DFT results

DFT (r2SCAN) run on monoclinic BaKSiTe3 [#12] finished: ΔHf = -1.1 eV/atom